When a neutral Mg vacancy in MgO in Fm-3m (32-atom cell) is calculated with r2SCAN+rVV10, the total magnetic moment per cell is 2 μ_B and the largest on-site spin moment is 0.180 μ_B.